Calculated properties

Calculations on gaseous Pt(PF3)3 (name: tris(trifluorophosphine)platinum) with G0W0@ωB97X-D3(BJ)//ωB97X-D3(BJ) (remark: not checked against measurements) yield a vertical ionization energy from occupied level 7 (counted from the HOMO, degenerate levels as one) of 16.5 eV, a vertical ionization energy from occupied level 8 (counted from the HOMO, degenerate levels as one) of 17.6 eV, a vertical ionization energy from occupied level 9 (counted from the HOMO, degenerate levels as one) of 18.9 eV, a vertical ionization energy from occupied level 10 (counted from the HOMO, degenerate levels as one) of 19.6 eV, a vertical ionization energy from occupied level 11 (counted from the HOMO, degenerate levels as one) of 22.8 eV and a vertical ionization energy from occupied level 12 (counted from the HOMO, degenerate levels as one) of 38.5 eV.